Calculated properties

| compound | system | theory | remark | result |
|---|---|---|---|---|
| gaseous GeF2Cl2 | name: dichlorodifluorogermane | binary-encounter-Bethe (BEB) theory on G0W0 levels//ωB97X-D3(BJ) | this method missed its lab check | peak electron-impact total ionization cross section (TICS) 10.8 Å² |
| gaseous OsH4 | name: osmium tetrahydride | binary-encounter-Bethe (BEB) theory on G0W0 levels//ωB97X-D3(BJ) | not checked against measurements | peak electron-impact total ionization cross section (TICS) 8.86 Å²; electron energy at the peak of the ionisation cross section 65 eV |
| gaseous PO2H | name: hydridodioxophosphorus | binary-encounter-Bethe (BEB) theory on Hartree-Fock orbitals with an ωB97M-V threshold | this method missed its lab check | peak electron-impact total ionization cross section (TICS) 5.38 Å² |
| gaseous BF3(NH3) | name: amminetrifluoroboron | binary-encounter-Bethe (BEB) theory on G0W0 levels//ωB97X-D3(BJ) | this method missed its lab check | peak electron-impact total ionization cross section (TICS) 8.03 Å² |
| gaseous BeO | name: beryllium monoxide | binary-encounter-Bethe (BEB) theory on Hartree-Fock orbitals with an ωB97M-V threshold | this method missed its lab check | peak electron-impact total ionization cross section (TICS) 4.33 Å² |
| gaseous GeMe2F2 | name: difluorodimethylgermane | binary-encounter-Bethe (BEB) theory on Hartree-Fock orbitals with an ωB97M-V threshold | this method missed its lab check | peak electron-impact total ionization cross section (TICS) 9.79 Å² |
| gaseous La(OAc)3 | name: tris(acetato)lanthanum | binary-encounter-Bethe (BEB) theory on G0W0 levels//ωB97X-D3(BJ) | not checked against measurements | peak electron-impact total ionization cross section (TICS) 28.3 Å²; electron energy at the peak of the ionisation cross section 86 eV |
| gaseous IrBr(CO)3 | name: bromotricarbonyliridium | binary-encounter-Bethe (BEB) theory on G0W0 levels//ωB97X-D3(BJ) | not checked against measurements | peak electron-impact total ionization cross section (TICS) 19.4 Å²; electron energy at the peak of the ionisation cross section 78 eV |
| gaseous Si(nBu)F3 | name: butyltrifluorosilane | binary-encounter-Bethe (BEB) theory on Hartree-Fock orbitals with an ωB97M-V threshold | this method missed its lab check | peak electron-impact total ionization cross section (TICS) 14.6 Å² |
| gaseous SnMe3(NC4H8) | name: trimethyl(pyrrolidino)tin | binary-encounter-Bethe (BEB) theory on G0W0 levels//ωB97X-D3(BJ) | this method missed its lab check | peak electron-impact total ionization cross section (TICS) 28.0 Å² |
| gaseous AsCl | name: arsenic monochloride | binary-encounter-Bethe (BEB) theory on G0W0 levels//ωB97X-D3(BJ) | this method missed its lab check | peak electron-impact total ionization cross section (TICS) 7.68 Å² |
| gaseous SeH(SiMe3) | name: hydrido(trimethylsilyl)selenium | binary-encounter-Bethe (BEB) theory on Hartree-Fock orbitals with an ωB97M-V threshold | this method missed its lab check | peak electron-impact total ionization cross section (TICS) 16.5 Å² |
| gaseous CoCl2(NMe3) | name: dichloro(trimethylamine)cobalt | binary-encounter-Bethe (BEB) theory on G0W0 levels//ωB97X-D3(BJ) | not checked against measurements | peak electron-impact total ionization cross section (TICS) 20.7 Å²; electron energy at the peak of the ionisation cross section 80 eV |
| gaseous SbH2(NMe2) | name: (dimethylamido)dihydridoantimony | binary-encounter-Bethe (BEB) theory on Hartree-Fock orbitals with an ωB97M-V threshold | this method missed its lab check | peak electron-impact total ionization cross section (TICS) 13.2 Å² |
| gaseous BCl2(AsH3) | name: (arsine)dichloroboron | binary-encounter-Bethe (BEB) theory on G0W0 levels//ωB97X-D3(BJ) | this method missed its lab check | peak electron-impact total ionization cross section (TICS) 14.9 Å² |
| gaseous HfF(NMe2)3 | name: tris(dimethylamido)fluorohafnium | binary-encounter-Bethe (BEB) theory on G0W0 levels//ωB97X-D3(BJ) | not checked against measurements | peak electron-impact total ionization cross section (TICS) 31.6 Å²; electron energy at the peak of the ionisation cross section 76 eV |